polar orthorhombic (Pca21) Hf0.5Zr0.5O2 with Y on 12.5% of the cation sites, Ce on 6.25% of the cation sites and compensating vacancies on 3.12% of the O sites, stress-free, one quasi-random Hf13Zr13Y4Ce2O62 cell, single domain, axis 1 the long one and 3 along the polarization as counted from fluorite | r2SCAN+rVV10 (remark: not checked against measurements; the polar phase is strongly distorted; a more distorted form of the stress-free polar phase is lower) | e31 piezoelectric coefficient: 0.26 C m⁻² | e32 piezoelectric coefficient: -0.44 C m⁻² | e15 piezoelectric coefficient: 0.14 C m⁻² | e24 piezoelectric coefficient: 0.83 C m⁻²
wurtzite GaN with 33.3% Ca and 16.7% Nb on the cation sublattice, zero pressure, one Ga24Ca16Nb8N48 SQS, single-domain state | LDA (remark: not checked against measurements) | e31 piezoelectric coefficient: -0.42 C m⁻² | e15 piezoelectric coefficient: -0.40 C m⁻² | thin-film piezoelectric stress constant e31,f (clamped): -1.77 C m⁻²
polar orthorhombic (Pca21) ZrO2 with Gd on 6.25% of the cation sites and compensating vacancies on 1.56% of the O sites, (001) film at -1% biaxial strain, one quasi-random Zr30Gd2O63 cell, single domain, axis 1 the long one and 3 along the polarization as counted from fluorite | r2SCAN+rVV10 (remark: not checked against measurements) | e31 piezoelectric coefficient: 0.10 C m⁻² | e32 piezoelectric coefficient: -1.74 C m⁻² | e15 piezoelectric coefficient: 0.08 C m⁻² | e24 piezoelectric coefficient: 0.97 C m⁻²
Be/O co-substituted wurtzite Al0.67Sc0.33N (8.33% of cation sites Be, 8.33% of anion sites O), zero pressure, one Al28Sc16Be4N44O4 SQS, single-domain state | r2SCAN+rVV10 (remark: not checked against measurements) | e31 piezoelectric coefficient: -0.60 C m⁻² | e15 piezoelectric coefficient: -0.19 C m⁻² | thin-film piezoelectric stress constant e31,f (clamped): -2.09 C m⁻²